{"formula": "tetragonal Cs₄CaP", "sg": "#129", "xc": "r²SCAN", "calculated density [g cm⁻³]": 2.35, "energy above the convex hull of competing phases [meV atom⁻¹]": 37, "energy of cohesion [eV/atom]": 1.82, "total DOS at the Fermi energy [per eV per atom]": 0.48}
{"formula": "rhombohedral TiW₂Be₂C₄", "sg": "#166", "case": "nonmagnetic calculation", "xc": "HSE", "calculated density [g cm⁻³]": 10.03}
{"formula": "tetragonal La₃Ga₂Al₃O₁₂", "sg": "#142", "xc": "r²SCAN", "calculated density [g cm⁻³]": 5.65, "energy above the convex hull of competing phases [meV atom⁻¹]": 48, "energy of cohesion [eV/atom]": 6.30}
{"formula": "rhombohedral InMoO₂", "sg": "#166", "xc": "r2SCAN+U", "calculated density [g cm⁻³]": 6.92, "energy above the convex hull of competing phases [meV atom⁻¹]": 52, "total DOS at the Fermi energy [per eV per atom]": 0.06}
{"formula": "tetragonal LaFeC", "sg": "#131", "xc": "r²SCAN", "calculated density [g cm⁻³]": 6.20, "energy above the convex hull of competing phases [meV atom⁻¹]": 92, "energy of cohesion [eV/atom]": 5.51, "total DOS at the Fermi energy [per eV per atom]": 0.15}
{"formula": "hexagonal Hg₃Zn₄Se₇", "sg": "#173", "xc": "r²SCAN", "calculated density [g cm⁻³]": 6.61, "energy above the convex hull of competing phases [meV atom⁻¹]": 16, "energy of cohesion [eV/atom]": 2.37}
{"formula": "hexagonal U₈VMo₂Tc", "sg": "#183", "xc": "r2SCAN+rVV10", "calculated density [g cm⁻³]": 17.81, "energy of cohesion [eV/atom]": 6.00, "total DOS at the Fermi energy [per eV per atom]": 1.287}
{"formula": "hexagonal ScHfInN", "sg": "#186", "xc": "GGA-PBEsol", "calculated density [g cm⁻³]": 8.84, "total DOS at the Fermi energy [per eV per atom]": 0.22}